Calculated properties

Q: What does DFT-r2SCAN give for Dy₂CO (R3̄m, no. 166)?
A: The modulus of rigidity (G) is 102 GPa and the modulus of elasticity is 248 GPa.

Task: estimate the DFT-r2SCAN result for Nd₂Pt₃Sn₅ (Cmc2₁, no. 36).
Answer: average volume per atom 22.5 Å³ per atom

Q: What does r²SCAN+rVV10 give for TlSeS (1 1 1) (C2, no. 5) (remark: may be polar)?
A: The E_surf is 0.30 J m-2.

Task: estimate the a photodiode's simulation (drift-diffusion, with HSE06's gap and AMSET on r²SCAN's bands) result for pyrochlore thulium stannate.
Answer: photodiode 3 dB bandwidth 4.18 GHz, bandwidth × quantum efficiency 4.18 GHz, saturation current density J_sat 499.5 A/cm² and quantum efficiency η at λ = 193 nm 100 %